DFT results

Formula; System; Theory; Remark; Result
V_O near the Si4O5N2/Si(001) interface; a-Si4O5N2 side, 4.8 Å from interface 2, site with 2 Si nearest neighbors; HISS; "one site in one model; one charge is only metastable; the carrier is trapped on other atoms nearby; its rebonding leaves an atom further out short of a bond; the same calculation in HSE06 missed its lab check"; ε(+1/0) − E_VBM, Si -0.42 eV
O vacancy near the interface of HfO2/SiO2 on Si(110); interface 1: SiO2 on upper Si(110) face, distance into amorphous SiO2: 1.9 Å, nearest neighbors of site: 2 Si; HISS; "one site in one model; one charge is only metastable; a nearby site is lower; a lower state of another sort isn't counted; the same calculation in HSE06 missed its lab check"; ε(+1/0) − E_VBM, Si -0.62 eV
S on Si's site near the interface of SiO2 on Si(001); 4.0 Å into the Si from interface 1; TASK; "one site in one model; the same calculation in HSE06 missed its lab check"; ε(+1/0) − E_VBM, Si 0.78 eV
nitrogen vacancy with added hydrogen near the interface between Si3N4 and (001) silicon; at a depth of 2.1 Å in amorphous Si3N4 from interface 1; TASK; "one site in one model; one charge is only metastable; the passivant doesn't stay bonded at the defect; includes a wider rearrangement of the stack; the defect moves or rebonds away from this site; the same calculation in HSE06 missed its lab check"; ε(+2/0) − E_VBM, Si -1.13 eV
Si vacancy near the HfO2/Si(001) interface; Si region, 1.7 Å from its upper (001) boundary with HfO2 (interface no. 1), 4 Si in the site's first coordination shell; DFT-r2SCAN; "one site in one model; one charge is only metastable; the defect moves or rebonds away from this site; includes a wider rearrangement of the stack; the carrier is trapped on other atoms nearby; not converged with the cell's size; the same calculation in HSE06 missed its lab check"; ε(0/-2) − E_VBM, Si 1.21 eV
interstitial O near the interface of Hf0.5Zr0.5O2/SiO2 on Si(001); 0.9 Å into the amorphous SiO2 from interface 1, the upper (001) face of Si against SiO2, bonded to 2 Si at charge +1, bonded to 2 Si at charge -2; HISS; "one site in one model; one charge is only metastable; its rebonding leaves an atom further out short of a bond; the defect moves or rebonds away from this site; not converged with the cell's size; its depth differs with its charge; the same calculation in HSE06 missed its lab check"; "ε(+1/-2) − E_VBM, Si -0.05 eV; ε(-1/-2) − E_VBM, Si -1.30 eV"